First-principles data

Compound; Symmetry; Theory; Result
BaAuH3; R3m, No. 160; LDA; "Hill-averaged shear modulus G_H 19.68 GPa; VRH-averaged elastic modulus E 49.90 GPa; C11 83.90 GPa; C12 31.15 GPa; C13 15.18 GPa"
RhCu2Al2; P3m1, No. 156; PET-MAD-S 1.6 (machine-learned potential); "Hill-averaged shear modulus G_H 52.40 GPa; VRH-averaged elastic modulus E 139.0 GPa; C11 198.1 GPa; C12 113.7 GPa; C13 75.75 GPa; C33 274.1 GPa"
SrCdWMoO8; I-4, No. 82; PET-OMat-S (machine-learned potential); "Hill-averaged shear modulus G_H 20.07 GPa; VRH-averaged elastic modulus E 55.15 GPa; C11 118.5 GPa; C12 53.37 GPa; C13 53.20 GPa; C33 101.9 GPa"
Cs2LiCdF6; I4/mmm, No. 139; SevenNet-0 (machine-learned potential); "Hill-averaged shear modulus G_H 6.58 GPa; VRH-averaged elastic modulus E 18.33 GPa; Poisson's ratio (Voigt–Reuss–Hill average) 0.393; isotropic aggregate V_P 2.819 km s⁻¹; isotropic aggregate V_S 1.185 km s⁻¹; θ_D from elastic constants 153.1 K"
Cs2NaAlBr6; Fm-3m, No. 225; PET-MAD-S 1.6 (machine-learned potential); "Hill-averaged shear modulus G_H 11.62 GPa; VRH-averaged elastic modulus E 28.99 GPa; C11 34.88 GPa; C12 11.27 GPa; C44 11.50 GPa; largest normal-mode wavenumber at the simulation cell's Brillouin-zone center 266.1 cm⁻¹"
Nb3C2; C2/m, No. 12; PET-MAD-S 1.6 (machine-learned potential); "Hill-averaged shear modulus G_H 108.3 GPa; VRH-averaged elastic modulus E 279.0 GPa; Poisson's ratio (Voigt–Reuss–Hill average) 0.287; isotropic aggregate V_P 6.912 km s⁻¹; isotropic aggregate V_S 3.775 km s⁻¹; θ_D from elastic constants 530.0 K"
GaAl3As4; Pm, No. 6; PET-OMAD-S (machine-learned potential); "Hill-averaged shear modulus G_H 35.36 GPa; VRH-averaged elastic modulus E 90.53 GPa; Poisson's ratio (Voigt–Reuss–Hill average) 0.280; Vickers hardness (empirical model) 5.339 GPa; isotropic aggregate V_P 5.322 km s⁻¹; isotropic aggregate V_S 2.941 km s⁻¹"
Ru3InSiGe; I4/mmm; PET-OMat-S (machine-learned potential); "Hill-averaged shear modulus G_H 65.11 GPa; VRH-averaged elastic modulus E 175.4 GPa; C11 289.0 GPa; C12 179.8 GPa; C13 118.6 GPa; C33 305.2 GPa"
TaCu3; Fm-3m, No. 225; MACE-MPA-0 (machine-learned potential); "Hill-averaged shear modulus G_H 55.47 GPa; VRH-averaged elastic modulus E 151.8 GPa; C11 310.6 GPa; C12 85.25 GPa; C13 180.6 GPa; C33 217.4 GPa"
CsRbP2F8; C2, No. 5; PBEsol; "Hill-averaged shear modulus G_H 4.08 GPa; VRH-averaged elastic modulus E 11.06 GPa; Poisson's ratio (Voigt–Reuss–Hill average) 0.356; isotropic aggregate V_P 2.454 km s⁻¹; isotropic aggregate V_S 1.160 km s⁻¹"
SnZr2Se3S3; P1, No. 1; MACE-MPA-0+D3(BJ) (machine-learned potential); "Hill-averaged shear modulus G_H 18.56 GPa; VRH-averaged elastic modulus E 47.11 GPa; Poisson's ratio (Voigt–Reuss–Hill average) 0.269"
Ga3AlSbP2N; Pmm2, No. 25; MACE-MPA-0 (machine-learned potential); "Hill-averaged shear modulus G_H 36.97 GPa; VRH-averaged elastic modulus E 95.43 GPa; largest normal-mode wavenumber at the simulation cell's Brillouin-zone center 453.5 cm⁻¹; mixing energy relative to Ga3AlSb3N and Ga3AlP3N in the Pmm2 structure 21.61 meV per atom; Poisson's ratio (Voigt–Reuss–Hill average) 0.291; Vickers hardness (empirical model) 5.583 GPa"
Al2CO (aluminum monoxycarbide); I-42d, No. 122; PET-OMAD-S (machine-learned potential); "Hill-averaged shear modulus G_H 74.11 GPa; VRH-averaged elastic modulus E 192.2 GPa; C11 195.4 GPa; C12 143.8 GPa; C13 121.9 GPa; C33 255.8 GPa"
Zn2Cd2SeTe3; Amm2, No. 38; PET-MAD-S 1.6 (machine-learned potential); "Hill-averaged shear modulus G_H 18.39 GPa; VRH-averaged elastic modulus E 48.44 GPa; Poisson's ratio (Voigt–Reuss–Hill average) 0.317; isotropic aggregate V_P 3.493 km s⁻¹; isotropic aggregate V_S 1.808 km s⁻¹; θ_D from elastic constants 193.6 K"
TaMo2CN2; Cm, No. 8; PET-OMat-S (machine-learned potential); "Hill-averaged shear modulus G_H 216.0 GPa; VRH-averaged elastic modulus E 536.7 GPa; Poisson's ratio (Voigt–Reuss–Hill average) 0.242; isotropic aggregate V_P 7.653 km s⁻¹; isotropic aggregate V_S 4.462 km s⁻¹; θ_D from elastic constants 672.2 K"
Co2Ir2Ni; Cm, No. 8; PET-OMat-S (machine-learned potential); "Hill-averaged shear modulus G_H 123.0 GPa; VRH-averaged elastic modulus E 306.6 GPa; largest normal-mode wavenumber at the simulation cell's Brillouin-zone center 232.1 cm⁻¹; mixing energy relative to Ir4Ni and Co4Ni in the I4/m structure 15.01 meV per atom; Poisson's ratio (Voigt–Reuss–Hill average) 0.247; isotropic aggregate V_P 4.919 km s⁻¹"